Computed values

## adsorbate-free Si(001)-(2x1), band of the Si-H stretch of SiH bonded to three Si (one mode per cell) at the reacting site after the step GeH4(g) → GeH3* + H* (at the two atoms of one dimer (bare Si and bare Si)), A_cell = 2.4 nm²
GGA-PBEsol results
remark: not checked against measurements; the product may have lower forms
IIR per cell (E ⊥ surface): 4.4 km/mol